ZrInSeS (space group R3m, rhombohedral) was studied in BEEF-vdW, where its density of states within about 0.2 eV of the Fermi energy equals 0.525 states/eV per atom and its average Fermi velocity equals 4.345 10⁵ m/s.
Sc2CH2 (space group P-3m1, trigonal) ((0001) in-plane biaxial strain of +0.5%) was studied in rMS-RPBEl, where its density of states within about 0.2 eV of the Fermi energy equals 0.118 states/eV per atom, its energy difference ΔE with respect to the unstrained lattice equals 0.374 meV atom⁻¹ and its mean in-plane stress (negative in compression) equals 1.355 GPa.